Simulation summary

| Formula | Symmetry | Case | Functional | N↑ − N↓ in the atom's Voronoi cell [electrons] |
|---|---|---|---|---|
| InGaZnO4 | P2/m, no. 10 | Cr_Ga center, Ga and Zn ordered in rows, charge +2, spin 1/2, about Cs symmetry, nucleus: Cr with 5 O at 1.63 to 2.15 Å, part of the defect and with the most spin | PBEsol on HSE06 geometries | 0.914 |